DFT results

When Ge2PbSSe3Sn in Cm is calculated with PET-OMat-S (machine-learned potential) (remark: doubtful: it includes the strain energy of another functional's geometry), the formation energy referenced to the Pm phases of SnPbGe2Se4 and SnPbGe2S4 is 9.494 meV/atom.